Calculated properties

An In atom (bonded to 2 O of the surface) of intact adsorbed InCp on OH-terminated amorphous InGaZnO4 (6.9 OH nm⁻²) (coverage 0.86 per nm²) was studied in HSE06 ΔSCF on r2SCAN+rVV10 geometries (remark: its lab check passed, but had no case like this; one small patch, and a learned potential made the glass; the surface is metastable, as it has a lower form; partly dissociated, with a bond stretched by over 18%; its calibration, in a metal, may not carry over), where its In 3d5/2 core-level binding energy (CLBE, from the surface's pre-adsorption vacuum level, aligned to one measured peak) equals 449.60 eV.

Within r2SCAN ΔSCF on r2SCAN+rVV10 geometries, an In atom (bonded to 3 C and N) of gaseous (3-dimethylaminopropyl)dimethylindium (InMe2(dmp)) (isolated molecule) (remark: its lab check passed, but lacked some of these elements; its calibration, in a metal, may not carry over) is found to have an In 3d5/2 BE (vs. E_vac, one-point calibration to experiment) of 449.16 eV.